Relaxed structures from a DFT study of the aqueous cleavage of the Si-Si bond of Si(OH)3-SiH2BH3⁻ (a cluster model of boron-doped silicon) by HF2⁻; 3 further explicit waters

They can include metastable forms and fragments. Learned potentials proposed many of the starting structures.

The reactants' complex (1 B, 2 F, 15 H, 6 O and 2 Si atoms, charge -2, singlet), relaxed in B3LYP-D4 in a continuum of water:
26
pbc="F F F"
B -2.677 -0.855 2.149
Si -1.556 0.82 2.339
Si 0.119 0.942 0.708
O -0.524 0.743 -0.828
O 1.263 -0.245 0.923
O 0.93 2.378 0.678
F 0.865 -2.542 -0.382
F 2.107 -2.094 -2.27
O -1.658 -1.745 -0.859
O 1.516 0.566 -2.709
O 2.94 2.341 -1.194
H -3.318 -0.773 1.094
H -1.917 -1.829 2.104
H -3.46 -0.971 3.098
H -0.809 0.962 3.639
H -2.303 2.123 2.241
H -1.021 -0.107 -0.947
H -0.788 -2.167 -0.666
H 1.679 2.442 0.031
H 1.535 -2.319 -1.401
H -2.113 -1.683 0.004
H 1.111 -1.12 0.491
H 0.73 0.638 -2.117
H 1.801 -0.366 -2.605
H 3.033 3.162 -1.701
H 2.516 1.698 -1.819

The products' complex (1 B, 2 F, 15 H, 6 O and 2 Si atoms, charge -2, singlet), relaxed in B3LYP-D4 in a continuum of water:
26
pbc="F F F"
B -2.605 -0.349 0.519
Si -2.136 -1.556 2.06
Si 1.784 1.053 -2.495
O 0.316 1.738 -2.375
O 2.791 1.493 -1.306
O 1.709 -0.553 -2.744
F 2.439 1.611 -3.86
F 1.863 1.533 1.027
O -0.476 2.22 0.107
O 0.474 -1.838 -0.767
O 1.717 -1.004 1.509
H -1.766 -0.426 -0.385
H -3.713 -0.665 0.074
H -2.65 0.814 0.939
H -1.977 -3.016 1.737
H -3.139 -1.565 3.181
H -0.034 1.95 -1.459
H 2.449 1.518 -0.349
H 1.247 -1.083 -2.031
H -1.145 1.546 0.341
H 1.774 -0.016 1.365
H 0.364 1.946 0.567
H -0.404 -1.423 -0.669
H 0.954 -1.571 0.062
H -0.851 -1.238 2.78
H 1.016 -1.118 2.172

An intermediate (1 B, 2 F, 15 H, 6 O and 2 Si atoms, charge -2, singlet), relaxed in B3LYP-D4 in a continuum of water:
26
pbc="F F F"
B -0.438 -1.889 1.712
Si -1.425 -0.177 1.24
Si -0.357 1.35 -0.198
O -1.038 0.62 -1.731
O -1.039 2.841 -0.609
O 1.182 1.023 -0.847
F 0.474 2.161 1.209
F -0.48 1.631 -3.852
O 2.049 0.586 2.767
O 1.906 -1.665 -0.599
O -0.124 -1.895 -2.589
H 0.686 -1.649 2.171
H -0.316 -2.575 0.691
H -1.09 -2.52 2.552
H -2.754 -0.454 0.581
H -1.833 0.633 2.443
H -2.003 0.534 -1.693
H -0.846 3.528 0.046
H 1.887 1.433 -0.325
H -0.718 1.213 -2.948
H 1.519 1.221 2.24
H 1.599 -0.264 2.607
H 1.708 -0.705 -0.693
H 1.305 -1.951 0.117
H -0.495 -1.03 -2.306
H 0.642 -1.999 -1.987

An intermediate (1 B, 2 F, 15 H, 6 O and 2 Si atoms, charge -2, singlet), relaxed in B3LYP-D4 in a continuum of water:
26
pbc="F F F"
B 0.342 1.886 -1.804
Si -1.488 1.399 -0.958
Si 0.904 1.253 2.084
O 1.912 1.969 1.027
O -0.593 1.879 2.126
O 0.875 -0.367 1.901
F 1.54 1.549 3.534
F -1.996 -2.972 -0.089
O 1.828 -1.189 -0.393
O 0.395 -3.342 -1.287
O -1.764 -1.024 1.24
H 1.098 0.896 -1.794
H 0.287 2.297 -2.975
H 0.886 2.791 -1.136
H -2.143 0.403 -1.923
H -2.422 2.579 -1.252
H -0.852 -0.982 1.61
H -1.107 1.654 1.265
H 1.276 -0.734 1.049
H 1.546 2.181 0.131
H 1.561 -0.443 -0.97
H 1.316 -1.969 -0.725
H 0.771 -4.174 -0.96
H -0.488 -3.274 -0.856
H -1.797 -0.18 0.646
H -1.887 -2.086 0.508
